r²SCAN+rVV10 predicts that PH3 adsorbed on methylated amorphous SiO2 (a model of SiOCH), with 2.8 Si-CH3 and 1.4 OH per nm² (1.45 nm² cell) (remark: not checked against measurements; one patch of a glass that a learned potential made; the slab may have a lower form) has an energy of molecular adsorption, with negative values meaning bound of -0.41 eV. rev-vdW-DF2//r²SCAN+rVV10 predicts that (cyclopentadienyl)tris(dimethylamido)hafnium adsorbed on amorphous Si3N4 bearing 4.3 fluorine atoms and 4.3 NH groups per square nanometer (1.16 nm² cell) (remark: not checked against measurements; one patch of a glass that a learned potential made; the adsorbed molecule has a nearly broken bond; the slab has a lower form) has an energy of molecular adsorption, with negative values meaning bound of -0.91 eV. optB88-vdW//r²SCAN+rVV10 predicts that HfCl4 adsorbed on a full inhibitor layer of 1-hexene (bound by BuCHCH2 → C6H11* + ½ H2; 3.4 per nm²) on bare tungsten(110) (1.48 nm² cell) (remark: not checked against measurements) has an energy of molecular adsorption, with negative values meaning bound of -0.66 eV. optB88-vdW//r²SCAN+rVV10 predicts that tricarbonyl(trimethylenemethane)ruthenium adsorbed on a full inhibitor layer of ethanethiol (bound by EtSH → C2H5S* + ½ H2; 5.0 per nm²), less one molecule per cell, on clean (100) surface of TiN (1.78 nm² cell) (remark: not checked against measurements) has an energy of molecular adsorption, with negative values meaning bound of -1.16 eV.